With r2SCAN, we obtain for Y2Ir4CuGe3 in P-4m2 an ε_2 at 3 eV excluding the intraband (Drude) term of 12 and an ε_2 at 5 eV excluding the intraband (Drude) term of 8.0.
With r2SCAN, we obtain for AuHfGe2 in P4/nmm an ε_2 at 0.5 eV excluding the intraband (Drude) term of 54, an ε_2 at 0.75 eV excluding the intraband (Drude) term of 57, an ε_2 at 1 eV excluding the intraband (Drude) term of 52, an ε_2 at 1.25 eV excluding the intraband (Drude) term of 38, an ε_2 at 1.5 eV excluding the intraband (Drude) term of 29 and an ε_2 at 2 eV excluding the intraband (Drude) term of 23.
Calculations on Ga3Au4Ca2Ge in P-4m2 with r2SCAN yield an ε_2 at 3 eV excluding the intraband (Drude) term of 6.1 and an ε_2 at 5 eV excluding the intraband (Drude) term of 6.1.
With r2SCAN, we obtain for NbTi2Si in P4/mmm an ε_2 at 0.5 eV excluding the intraband (Drude) term of 46, an ε_2 at 0.75 eV excluding the intraband (Drude) term of 50, an ε_2 at 1 eV excluding the intraband (Drude) term of 39, an ε_2 at 1.25 eV excluding the intraband (Drude) term of 30, an ε_2 at 1.5 eV excluding the intraband (Drude) term of 33 and an ε_2 at 2 eV excluding the intraband (Drude) term of 26.